PBEsol on r2SCAN+rVV10 geometries run on a free-standing (111) film of 5 cation layers cut from cubic (Fm-3m) HfO2, with 2 H2O taken up on each face per 44 Å² cell (remark: not checked against measurements; the film left that phase as it relaxed, and what it became depends on the search) finished: slab energy in excess of the bulk crystal and free H2O at 0 K, divided by the total area of both surfaces = -0.031 J/m², E_rel w.r.t. monoclinic P21/c bulk and H2O(g) at 0 K = 195.0 meV per cation